Calculated properties

With transition-state theory on HSE06-D3(BJ)//r2SCAN+rVV10, we obtain for the etch step (*O)3SiF + Cl(g) → (*O)2SiClF + *O• (Cl• breaking the Si-O back bond, from the Si side) on (101)-oriented SiO2 in the alpha-cristobalite phase with 4.9 surface F atoms per nm² (in-plane cell area of 1.63 nm²) (remark: this method missed its lab check on barriers; a lower path may exist; semilocal DFT tends to lower or remove radicals' barriers; without the halogen atom's spin-orbit coupling) a log base 10 of the number of barrier crossings per second per open site from the gas at 25 °C and 1 Torr of -19.5, a log base 10 of the number of barrier crossings per second per open site from the gas at 250 °C and 1 Torr of -9.2 and a log base 10 of the number of barrier crossings per second per open site from the gas at 600 °C and 1 Torr of -3.7.
Calculations on the reaction Cl* + H* → HCl(g) (recombinative desorption) at the two atoms of one dimer (Ge-Cl and Sn-H) on otherwise clean Ge(001)-2×1 (2.56 nm² cell) with transition-state theory on rev-vdW-DF2//r2SCAN+rVV10 (remark: r2SCAN+rVV10 missed its lab check on barriers; the products lie above the transition state) yield a log10 of the rate coefficient for crossing the barrier, in s⁻¹, at 300 °C of 2.7, a log10 of the rate coefficient for crossing the barrier, in s⁻¹, at 400 °C of 4.3 and a log10 of the rate coefficient for crossing the barrier, in s⁻¹, at 500 °C of 5.4.
With DD-r2SCAN, we obtain for the point defect Ag_{Ti} in rutile (TiO2) (total magnetic moment 1 μB for q = -2 and 0 μB for q = -3) (remark: depends on the cell's size; such values missed their lab check) a vertical transition energy for radiative electron capture, initial charge state -2 of 0.81 eV and a Franck-Condon photoionization energy for electron release from charge -3 of 2.36 eV.
Calculations on an ordered monolayer of the amine C6H7N (R-NH2 → RNH2*, R = phenyl) on bare (111)-oriented copper surface (surface density 4.55 molecules per nm², 2 in each cell) with rev-vdW-DF2 (remark: not checked against measurements; not every molecule is bonded to the surface) yield an average reaction energy per adsorbate (uncoated surface and gas as reference, negative = favourable) of -0.84 eV and an areal reaction energy ΔE/A (uncoated surface and gas as reference, ΔE < 0 favorable) of -3.8 eV/nm².